formula; space group; theory; remark; ΔE_mix vs. Cmmm Sc3NiZn2 and Cmmm Y3NiZn2 [meV per atom]
monoclinic Ni2ScY5Zn4; #12; HSE06 hybrid DFT; doubtful: the cell and its end members may not have kept one structure; 14.64